[r2SCAN+rVV10] CsInSn2Br6 in Pmc21: formation energy = -1.05 eV atom⁻¹
[r2SCAN+rVV10] NaFe4S4 in P1, #1: formation energy = -0.63 eV atom⁻¹
[DFT (r2SCAN)] Er3Ni2Al2Si2 in Amm2: formation energy = -0.77 eV atom⁻¹
[DFT (r2SCAN)] LuY3H6 in F-43m: formation energy = -0.66 eV atom⁻¹
[DFT (r2SCAN)] FeGaO3 in Cm: formation energy = -1.85 eV atom⁻¹
[DFT (r2SCAN)] Na4Cu4Se3S in P63/mmc, #194: formation energy = -0.75 eV atom⁻¹
[r2SCAN+U] Cs3CoNbO5 in P21/m: formation energy = -2.13 eV atom⁻¹
[DFT (r2SCAN)] Sr2AlNbN4 in P4mm, #99: formation energy = -1.25 eV atom⁻¹
[r2SCANh] K2InH2(BH4) in P21/m, #11: formation energy = -0.35 eV atom⁻¹
[DFT (r2SCAN)] ZrNbO4F in P2221, #17: formation energy = -3.34 eV atom⁻¹
[DFT (r2SCAN)] Cs2TlSrBr5 in Cmc21, #36: formation energy = -1.90 eV atom⁻¹
[DFT (r2SCAN)] TaMn4Co10Ge5 in I4/m, #87: formation energy = -0.23 eV atom⁻¹
[DFT (r2SCAN)] Gd4AuBi3 in Pm-3m, #221: formation energy = -0.92 eV atom⁻¹
[hybrid DFT (HSE06)] SrMgCu2P2 in P63/mmc, #194: formation energy = -0.71 eV atom⁻¹
[DFT (r2SCAN)] NdPS in Pnma, #62: formation energy = -1.81 eV atom⁻¹
[DFT (r2SCAN)] YCoGa5 in P4/mmm, #123: formation energy = -0.45 eV atom⁻¹
[DFT (r2SCAN)] NaScSnS4 in Pmma: formation energy = -1.34 eV atom⁻¹
[DFT (r2SCAN)] yttrium orthoscandate (YScO3) in R-3, #148: formation energy = -3.81 eV atom⁻¹
[r2SCAN+rVV10] KInBr2 in P21/m: formation energy = -1.34 eV atom⁻¹
[r2SCAN+D4] IrBi4TeI in C2/m, #12: formation energy = -0.16 eV atom⁻¹
[r2SCAN+U] Ni3Mn4ThO12 in Im-3, #204: formation energy = -2.01 eV atom⁻¹
[r2SCAN+rVV10] Cu2PdCl4 in P4/mcc, #124: formation energy = -0.64 eV atom⁻¹
[r2SCAN+rVV10] Li2YbPb in Fm-3m: formation energy = -0.47 eV atom⁻¹
[DFT (r2SCAN)] LaAuSn in P-6m2, #187, no spin: formation energy = -0.91 eV atom⁻¹